ordered ZnTe0.25Se0.75 (R-3m) was studied in PBEsol+D3 (remark: doubtful: it includes the strain energy of another functional's geometry), where its ΔH_mix relative to ZnTe (R-3m) and ZnSe (R-3m) equals 6.755 meV/atom.
ordered ZnTe0.375Se0.625 (Cm) was studied in PBEsol+D3 (remark: doubtful: it includes the strain energy of another functional's geometry), where its ΔH_mix relative to ZnTe (R-3m) and ZnSe (R-3m) equals 9.591 meV/atom.